HSE gives a pair made of a substitutional Zn impurity at the Ga site and a vacant As site (Zn_Ga–Vac_As) in zinc-blende gallium arsenide (F4̄3m, cubic) (total magnetic moment 1 μB for q = +1 and 0 μB for q = 0, metastable configuration at q = 0) (remark: one charge is never the lowest (negative U); one vibration describes it poorly; such barriers missed their lab check, and real ones can be far lower) a ΔEb for hole capture, q = 0 (classical, from potential energy curves along the configuration coordinate) of 0.18 eV.
HSE gives a pair made of a substitutional Fe impurity at the Ga site and a H interstitial defect (Fe_Ga–Hᵢ) in hexagonal gallium nitride (total magnetic moment 5 μB for q = +1 and 4 μB for q = 0, metastable configuration at q = 0) (remark: a lower electronic state was found; from an extrapolated curve; such barriers missed their lab check, and real ones can be far lower) a height of the crossing point above the initial-state minimum in the configuration coordinate diagram, electron capture at q = +1 of 0.16 eV.
HSE gives a substitutional Cr impurity at the Al site (Cr_Al) in wurtzite aluminum nitride (total magnetization (μB): 4 for q = -1, 5 for q = -2) (remark: such barriers missed their lab check, and real ones can be far lower) a height of the crossing point above the initial-state minimum in the configuration coordinate diagram, electron capture at q = -1 of 0.01 eV and a Marcus barrier for electron capture in charge state -1 of 0.02 eV.
r²SCAN predicts that a substitutional Hg impurity at the Al site (Hg_Al) in sapphire (alumina) (total magnetization (μB): 1 for q = +2, 2 for q = +1) (remark: one charge would lose its carrier to a band; such barriers missed their lab check, and real ones can be far lower) has a ΔEb for hole capture, q = +1 (classical, from potential energy curves along the configuration coordinate) of 0.23 eV.
DD-r²SCAN gives a substitutional Pb impurity at the Mg site (Pb_Mg) in B1 magnesium oxide (total magnetization (μB): 1 for q = +1, 0 for q = 0) (remark: such barriers missed their lab check, and real ones can be far lower) a height of the crossing point above the initial-state minimum in the configuration coordinate diagram, electron capture at q = +1 of 1.74 eV, a Marcus barrier for electron capture in charge state +1 of 1.89 eV, a ΔEb for hole capture, q = 0 (classical, from potential energy curves along the configuration coordinate) of 2.19 eV and an Eb (Marcus), hole capture, q = 0 of 1.66 eV.
HSE gives a pair made of a substitutional Mg impurity at the Si site and a vacant O site (Mg_Si–Vac_O) in quartz (silica) (P3₂21, trigonal) (total magnetic moment 0 μB for q = 0 and 1 μB for q = -1, metastable configuration at q = 0) (remark: it has rearranged away from the named sites; the carrier changes its orbital on the way; one vibration describes it poorly; from an extrapolated curve; such barriers missed their lab check, and real ones can be far lower) a height of the crossing point above the initial-state minimum in the configuration coordinate diagram, electron capture at q = 0 of 0.04 eV.
DD-r²SCAN predicts that Pd on Cd's site in zinc-blende CdTe (F-43m) (net spin 3 μB at charge +1 and 2 μB at charge 0) (remark: from an extrapolated curve; such barriers missed their lab check, and real ones can be far lower) has a ΔEb for hole capture, q = 0 (classical, from potential energy curves along the configuration coordinate) of 0.01 eV.
r²SCAN gives a pair made of a substitutional As impurity at the Si site and a vacant Si site (As_Si–Vac_Si) in 4H-silicon carbide (P6₃mc, hexagonal) (hexagonal and quasi-cubic Si sites, net spin 3 μB at charge 0 and 2 μB at charge -1, metastable configuration at charge -1) (remark: the same atoms are lower as another defect; the spin is unsure; from an extrapolated curve; such barriers missed their lab check, and real ones can be far lower) a height of the crossing point above the initial-state minimum in the configuration coordinate diagram, electron capture at q = 0 of 0.89 eV.
HSE gives a vacant B site (Vac_B) in boron nitride (F4̄3m, cubic) (total magnetic moment 2 μB for q = +1 and 3 μB for q = 0, metastable configuration at q = +1) (remark: may be a broken-symmetry spin state; such barriers missed their lab check, and real ones can be far lower) a ΔEb for hole capture, q = 0 (classical, from potential energy curves along the configuration coordinate) of 0.01 eV and an Eb (Marcus), hole capture, q = 0 of 0.01 eV.
r²SCAN gives antisite Al on the As sublattice (Al_As) in zinc-blende aluminum arsenide (F4̄3m, cubic) (total magnetization (μB): 2 for q = +2, 3 for q = +1) (remark: one charge is never the lowest (negative U); one charge would lose its carrier to a band; from an extrapolated curve; such barriers missed their lab check, and real ones can be far lower) a height of the crossing point above the initial-state minimum in the configuration coordinate diagram, electron capture at q = +2 of 0.72 eV.
HISS predicts that a substitutional Mn impurity at the Zr site (Mn_Zr) in baddeleyite (zirconia) (total magnetization (μB): 4 for q = -1, 5 for q = -2) (remark: such barriers missed their lab check, and real ones can be far lower) has a height of the crossing point above the initial-state minimum in the configuration coordinate diagram, electron capture at q = -1 of 0.23 eV and a Marcus barrier for electron capture in charge state -1 of 0.27 eV.
r²SCAN predicts that interstitial Si in diamond cubic Si (Fd-3m) (net spin 0 μB at charge 0 and 1 μB at charge -1) (remark: one charge would lose its carrier to a band; such barriers missed their lab check, and real ones can be far lower) has a height of the crossing point above the initial-state minimum in the configuration coordinate diagram, electron capture at q = 0 of 0.02 eV and a Marcus barrier for electron capture in charge state 0 of 0.02 eV.
r²SCAN gives N on O's site next to a vacancy of Zn in InGaZnO4 (P2/m) (with its cations ordered, on the O site with 2 Ga + 2 Zn neighbours at a mean 2.03 Å, net spin 0 μB at charge -1 and 1 μB at charge -2, in a metastable form at charge -1) (remark: one charge is never the lowest (negative U); a lower electronic state was found; such barriers missed their lab check, and real ones can be far lower) a height of the crossing point above the initial-state minimum in the configuration coordinate diagram, electron capture at q = -1 of 0.44 eV, a Marcus barrier for electron capture in charge state -1 of 0.66 eV, a ΔEb for hole capture, q = -2 (classical, from potential energy curves along the configuration coordinate) of 0.05 eV and an Eb (Marcus), hole capture, q = -2 of 0.05 eV.
DD-r²SCAN predicts that Tc on Zn's site in zincite (ZnO) (net spin 3 μB at charge +2 and 4 μB at charge +1, in a metastable form at charge +2) (remark: from an extrapolated curve; such barriers missed their lab check, and real ones can be far lower) has a ΔEb for hole capture, q = +1 (classical, from potential energy curves along the configuration coordinate) of 0.27 eV.
HSE predicts that antisite P on the Ga sublattice (P_Ga) in zinc-blende gallium phosphide (F4̄3m, cubic) (total magnetization (μB): 1 for q = +1, 0 for q = 0) (remark: one vibration describes it poorly; from an extrapolated curve; such barriers missed their lab check, and real ones can be far lower) has a ΔEb for hole capture, q = 0 (classical, from potential energy curves along the configuration coordinate) of 0.02 eV.
HISS gives a vacancy of In next to interstitial F in bixbyite In2O3 (Ia-3) (on the In site with 6 O neighbours at a mean 2.19 Å, net spin 2 μB at charge 0 and 1 μB at charge -1) (remark: the same atoms are lower as another defect; one charge is never the lowest (negative U); the host also self-traps holes; from an extrapolated curve; such barriers missed their lab check, and real ones can be far lower) a ΔEb for hole capture, q = -1 (classical, from potential energy curves along the configuration coordinate) of 0.14 eV and an Eb (Marcus), hole capture, q = -1 of 0.07 eV.
r²SCAN predicts that a substitutional Y impurity at the Ge site (Y_Ge) in hexagonal germanium dioxide (total magnetization (μB): 1 for q = 0, 0 for q = -1) (remark: the same atoms are lower as another defect; one vibration describes it poorly; such barriers missed their lab check, and real ones can be far lower) has a height of the crossing point above the initial-state minimum in the configuration coordinate diagram, electron capture at q = 0 of 0.96 eV.
r²SCAN gives Sn on La's site in hexagonal La2O3 (P-3m1) (net spin 1 μB at charge 0 and 0 μB at charge -1) (remark: one charge is never the lowest (negative U); such barriers missed their lab check, and real ones can be far lower) a height of the crossing point above the initial-state minimum in the configuration coordinate diagram, electron capture at q = 0 of 0.29 eV and a Marcus barrier for electron capture in charge state 0 of 0.26 eV.
DD-r²SCAN predicts that a H interstitial defect (Hᵢ) in zinc-blende ZnSe (total magnetization (μB): 0 for q = +1, 1 for q = 0) (remark: a lower electronic state was found; one charge is never the lowest (negative U); one vibration describes it poorly; from an extrapolated curve; such barriers missed their lab check, and real ones can be far lower) has a height of the crossing point above the initial-state minimum in the configuration coordinate diagram, electron capture at q = +1 of 0.25 eV, a Marcus barrier for electron capture in charge state +1 of 0.32 eV and an Eb (Marcus), hole capture, q = 0 of 0.00 eV.
DD-r²SCAN predicts that a N interstitial defect (Nᵢ) in HZO (Pc, monoclinic) (total magnetization (μB): 0 for q = -1, 1 for q = -2) (remark: one charge is never the lowest (negative U); the host also self-traps holes; such barriers missed their lab check, and real ones can be far lower) has a ΔEb for hole capture, q = -2 (classical, from potential energy curves along the configuration coordinate) of 0.38 eV.
DD-r²SCAN gives C on O's site next to Si on Hf's site in monoclinic HfO2 (P21/c) (on the O site with 4 Hf neighbours at a mean 2.20 Å, net spin 1 μB at charge +1 and 0 μB at charge 0) (remark: it has rearranged away from the named sites; one charge is never the lowest (negative U); such barriers missed their lab check, and real ones can be far lower) a height of the crossing point above the initial-state minimum in the configuration coordinate diagram, electron capture at q = +1 of 0.40 eV and a Marcus barrier for electron capture in charge state +1 of 0.30 eV.
DD-r²SCAN predicts that a pair made of a Be substitutional and an O substitutional (Be_C–O_C) in cubic diamond (carbon) (total magnetization (μB): 1 for q = +1, 0 for q = 0) (remark: from an extrapolated curve; such barriers missed their lab check, and real ones can be far lower) has a ΔEb for hole capture, q = 0 (classical, from potential energy curves along the configuration coordinate) of 0.06 eV.
HISS gives a substitutional Co impurity at the Ti site (Co_Ti) in tetragonal strontium titanate (I4/mcm, tetragonal) (total magnetization (μB): 4 for q = -1, 3 for q = -2) (remark: depends on the cell's size; may include a distortion of the host itself; from an extrapolated curve; such barriers missed their lab check, and real ones can be far lower) a ΔEb for hole capture, q = -2 (classical, from potential energy curves along the configuration coordinate) of 0.26 eV.
r²SCAN predicts that a substitutional Tc impurity at the In site (Tc_In) in zinc-blende indium phosphide (F4̄3m, cubic) (total magnetization (μB): 2 for q = +2, 1 for q = +1) (remark: one charge would lose its carrier to a band; from an extrapolated curve; such barriers missed their lab check, and real ones can be far lower) has a height of the crossing point above the initial-state minimum in the configuration coordinate diagram, electron capture at q = +2 of 2.15 eV.